Calculations on the (010) facet of CoNNi₂ (space group No. 65) (slab: large) with r2SCAN meta-GGA yield a DFT-r2SCAN adsorption energy of atomic oxygen of 1.38 eV.